* monoclinic CoY₃Te(110) surface (P2₁/m, No. 11), 13.8 Å slab: LDA (remark: doubtful: it includes the strain energy of another functional's geometry) surface energy 1.33 J/m2
* Ba4CuZn (P4/mmm), (110) surface, 11.3 Å film: r²SCAN surface energy 0.38 J/m2
* orthorhombic SnCo₂Zr₂(110) surface (Cmmm, No. 65), 11.2 Å slab: r²SCAN surface energy 1.89 J/m2
* orthorhombic V₃C(100) surface (Pmmn, No. 59), 10.4 Å slab: r²SCAN surface energy 2.84 J/m2
* tetragonal MgC₂(110) surface (P4₂/mnm, No. 136), 8.3 Å slab: PBEsol surface energy 0.81 J/m2
* trigonal ordered In₀.₇₅Ga₀.₂₅As(11-20) surface (P3m1, No. 156), 8.4 Å slab: rev-vdW-DF2 (remark: doubtful: it includes the strain energy of another functional's geometry) surface energy 0.50 J/m2
* tetragonal WTa₄(100) surface (I4/m, No. 87), 3.6 Å slab: HSE06 (remark: doubtful: it includes the strain energy of another functional's geometry) surface energy 3.14 J/m2
* B2 ZnRh(110) surface, 10.5 Å slab: BLYP (remark: doubtful: it includes the strain energy of another functional's geometry) surface energy 1.29 J/m2
* monoclinic Cu₇Pd₃(100) surface (C2/m, No. 12), 6.4 Å slab: HSE06 (remark: doubtful: it includes the strain energy of another functional's geometry) surface energy 1.52 J/m2
* orthorhombic ScLuO₃(100) surface (Pnma, No. 62), 8.4 Å slab: HSE12 (remark: doubtful: it includes the strain energy of another functional's geometry) surface energy 1.47 J/m2
* monoclinic Sn₃Ba₂O₈(110) surface (C2/m, No. 12), 5.7 Å slab: HSE12 (remark: doubtful: it includes the strain energy of another functional's geometry) surface energy 0.84 J/m2
* orthorhombic ordered In₀.₄Ga₀.₆As₀.₄Sb₀.₆(100) surface (Imm2, No. 44), 8.6 Å slab: rev-vdW-DF2 (remark: doubtful: it includes the strain energy of another functional's geometry) surface energy 0.54 J/m2
* trigonal AgYS₂(11-20) surface (P3m1, No. 156), 4.0 Å slab: vdW-DF3-opt1 (remark: doubtful: it includes the strain energy of another functional's geometry) surface energy 0.64 J/m2
* Pd2Al (I4/mmm), (001) surface, 14.8 Å film: r²SCAN surface energy 1.44 J/m2
* tetragonal Mo₄Nb₅(110) surface (I4/mmm, No. 139), 6.8 Å slab: r²SCAN surface energy 2.68 J/m2
* Rh3Ni4 (I4/mmm), (001) surface, 12.2 Å film: SevenNet-l3i5 (machine-learned potential) surface energy 1.84 J/m2